DFT results

| Compound | Symmetry | Case | Theory | Result |
|---|---|---|---|---|
| Zr3ZnO | Cmcm | - | DFT (r2SCAN) | incompressibility 143 GPa |
| SrZn2 | Imma | - | DFT (r2SCAN) | E_f -0.25 eV per atom |
| ordered Sn0.125Ge0.75Si0.125 | I-4 | - | r2SCAN+rVV10 | magnetic moment 0.00 μ_B/atom |
| Cu3Ge2Ta2O12 | Pn-3 | (100) face | r2SCAN+U | specific surface energy 1.31 J/m2 |
| La2WO6 | I41/acd | - | DFT (r2SCAN) | shear modulus μ 48 GPa; modulus of elasticity in tension 124 GPa |
| Ba3BeO4 | R-3c | - | DFT (r2SCAN) | computed band gap 3.31 eV |
| La3Co4Si2B2Br | P4/mmm | - | DFT (r2SCAN) | mean atomic volume 17.5 Å³ per atom |
| Li2ThPt3 | P6/mmm | - | DFT (r2SCAN) | mean atomic volume 16.4 Å³ per atom |
| Tl2HfO3 | P21/m | - | r2SCAN, from the elastic constants | longitudinal elastic wave velocity of the polycrystalline aggregate 2.32 km s⁻¹; polycrystalline transverse sound velocity 1.30 km s⁻¹; Debye characteristic temperature from elastic data 148 K |
| Pb2TeF2 | I4/mmm | - | r2SCAN+rVV10 | incompressibility 59 GPa |
| Zr3AlSi5 | Cmcm | - | DFT (r2SCAN) | mean atomic volume 17.0 Å³ per atom |
| Na2PbS2 | P-3m1 | Cl_S center | the study of a defect (r2SCAN, against HSE06's band edges) | E_form (mid-gap Fermi level, growth conditions favoring the defect) -0.03 eV |